harmonic transition-state theory on RPBE//rev-vdW-DF2 run on the reaction NH3* + Cl* → NH2* + HCl* on Cu(111) finished: lg(kf/s⁻¹) at 200 °C, site-normalised, unit coverages = -1.1, lg(kf/s⁻¹) at 300 °C, site-normalised, unit coverages = 1.4, lg(kf/s⁻¹) at 400 °C, site-normalised, unit coverages = 3.1, log10 of the reverse rate coefficient in s⁻¹ per surface site at 300 °C, for unit coverages of the reacting species = 12.3
rev-vdW-DF2 run on surface reaction CHOH_ads → HCO_ads + H_ads on single-crystal Ru(10-11) finished: TS O···H distance (bond cleavage) = 1.30 angstrom, imaginary frequency of the transition state (magnitude, rigid slab) = 1323 cm⁻¹, net adsorbate charge at the transition state from Bader analysis = -0.56 e, ZPE correction to the forward barrier = -0.21 eV